First-principles data

According to r2SCAN meta-GGA, Ag<sub>2</sub>Ca<sub>2</sub>Ba<sub>3</sub> (No. 12) has a NN Ca–Ag separation of 3.10 Å and a NN Ba–Ag separation of 3.46 Å. According to r2SCAN shifted to the HSE06 gap, AuRhS<sub>2</sub>O<sub>8</sub> (No. 12) has a n<sub>∞</sub> of 1.93, an ε<sub>∞</sub> of 3.73, a n(589 nm) of 2.05, an optical birefringence (λ → ∞) of 0.103, a Δn(589 nm) of 0.181 and a direct absorption onset at α = 1 μm⁻¹ of 2.68 eV. According to r2SCAN+U shifted to the HSE06 gap, tavorite LiMnPO<sub>5</sub>H has a n (λ = 589 nm, E at 31° to b) of 1.72, a refractive index at 6° from [001] at a wavelength of 589 nm of 1.87 and an index of refraction at 52° to the a-axis for a wavelength of 589 nm of 1.98. According to r2SCAN meta-GGA, TiHfN<sub>2</sub> (No. 166) has a CIE L* of 89, a redness (a*) of -2, a CIE 1976 b* coordinate of 26 and a chroma C* of 26. According to r2SCAN meta-GGA, Bi<sub>2</sub>Pt<sub>3</sub>S<sub>2</sub> (No. 12) has a NN Pt–S separation of 2.33 Å and a NN Pt–Bi separation of 2.71 Å. According to r2SCAN meta-GGA, Bi2O2(SO3) (P1) has a splitting of the top two valence bands of 1.23 eV. At the r2SCAN meta-GGA level, low-temperature libethenite (Cu<sub>2</sub>PO<sub>5</sub>H) shows an E(VB) − E(VB−1) in the spin channel of the valence-band maximum of 0.00 eV. At the r2SCAN meta-GGA level, Ag3 Be1 F5 (I4/mcm) shows a B/G of 5.04, a longitudinal sound velocity of 3.79 km/s, a speed of sound (transverse waves) of 1.50 km/s, an average elastic wave velocity v<sub>m</sub> of 1.70 km/s, a Debye temperature of 218 K and an amorphous limit of the lattice thermal conductivity of 0.70 W/mK. According to r2SCAN meta-GGA, GaMn<sub>6</sub>CrN<sub>2</sub> (No. 123) has a formation energy per atom of -0.39 eV atom⁻¹. At the r2SCAN + SOC level, UAc<sub>2</sub>Ba<sub>3</sub>As<sub>6</sub> (No. 12) shows a hole-band spin splitting of 0.00 meV, a linear spin-splitting coefficient for holes of 0.00 eV Å, a spin-orbit-induced spin splitting in the conduction band of 0.00 meV and a spin-splitting coefficient α<sub>CB</sub> of 0.00 eV Å. According to r2SCAN meta-GGA, Ag2Sn3Se6 (C2/m) has a cell volume per atom of 24.4 Å³/atom. At the r2SCAN meta-GGA level, Ga<sub>9</sub>Sc<sub>2</sub>Ca (No. 123) shows an imaginary part of the dielectric constant due to interband transitions at 3 eV of 11 and an imaginary part of the dielectric constant due to interband transitions at 5 eV of 6.6. According to r2SCAN meta-GGA, InAg<sub>5</sub>Mg<sub>3</sub> (No. 193) has a real part ε<sub>1</sub> of the complex permittivity for 633 nm light of -20 and an imaginary permittivity ε″ at 633 nm of 18. At the r2SCAN meta-GGA level, Ga<sub>3</sub>Cr<sub>4</sub>Zr<sub>2</sub>C<sub>3</sub> (No. 15) shows a NN Cr–C separation of 1.99 Å, a NN Zr–C separation of 2.28 Å and a d<sub>NN</sub>(Ga–Ga) of 2.63 Å. According to r2SCAN meta-GGA, Ga<sub>2</sub>FeSc<sub>6</sub> (No. 189) has a Sc 3d partial density of states at the Fermi level per eV per Sc atom of 0.61, a Fe 3d partial density of states at the Fermi level per eV per Fe atom of 0.36, a Ga 4s partial density of states at the Fermi level per eV per Ga atom of 0.014 and a Ga 4p partial density of states at the Fermi level per eV per Ga atom of 0.32. According to r2SCAN+rVV10 shifted to the HSE06 gap, C<sub>9</sub>H<sub>9</sub>NO<sub>2</sub>S (No. 2) has a refractive index at 38° from [001] at a wavelength of 589 nm of 1.56, a n (λ = 589 nm, E at 9° to b) of 1.83 and an index of refraction at 40° to the a-axis for a wavelength of 589 nm of 1.90. According to r2SCAN meta-GGA, LiCa3OsO6 (R-3c) has a m<sub>n</sub>* parallel to the (001) plane of 3.3 m_e and a m<sub>e</sub>* along c of 3.0 m_e. According to r2SCAN+rVV10, Pu<sub>3</sub>BiK<sub>3</sub>Se<sub>8</sub> (No. 166) has a cell volume per atom of 31.2 Å³/atom. At the r2SCAN+U level, Li<sub>2</sub>Cr<sub>2</sub>H<sub>3</sub>P<sub>4</sub>O<sub>16</sub> (No. 1) shows a total magnetic moment per atom of 0.19 μB per atom. At the r2SCAN meta-GGA level, Sc<sub>3</sub>Y<sub>2</sub>Si<sub>4</sub> (No. 14) shows an imaginary part of the dielectric constant due to interband transitions at 0.5 eV of 50, an imaginary part of the dielectric constant due to interband transitions at 0.75 eV of 25, an imaginary part of the dielectric constant due to interband transitions at 1 eV of 15, an imaginary part of the dielectric constant due to interband transitions at 1.25 eV of 16, an imaginary part of the dielectric constant due to interband transitions at 1.5 eV of 20 and an imaginary part of the dielectric constant due to interband transitions at 2 eV of 17. According to r2SCAN meta-GGA, Ta<sub>2</sub>Ca<sub>2</sub>O<sub>7</sub> (No. 63) has a linear pressure coefficient of E<sub>g</sub> of 14.7 meV/GPa, a computed change in band gap per unit volumetric strain of -2.16 eV, a computed rate of change of the minimum vertical gap with the natural logarithm of volume of -1.80 eV and an inverse volume compressibility of 147 GPa. At the r2SCAN meta-GGA level, Zn<sub>5</sub>Rh<sub>6</sub>B (No. 71) shows an imaginary part of the dielectric constant due to interband transitions at 0.5 eV of 66, an imaginary part of the dielectric constant due to interband transitions at 0.75 eV of 34, an imaginary part of the dielectric constant due to interband transitions at 1 eV of 20, an imaginary part of the dielectric constant due to interband transitions at 1.25 eV of 14, an imaginary part of the dielectric constant due to interband transitions at 1.5 eV of 12 and an imaginary part of the dielectric constant due to interband transitions at 2 eV of 15. According to r2SCAN+rVV10, C16H16O2 (P21/c) has an average Bader volume of C of 9.8 Å3, an average Bader volume of H of 6.3 Å3 and an average Bader volume of O of 17.7 Å3. At the r2SCAN meta-GGA level, RhFe<sub>4</sub> (No. 166) shows a principal EFG component V<sub>zz</sub> at the Rh site of 0.19 ×10²¹ V/m² and a η of the EFG at Rh of 0.00.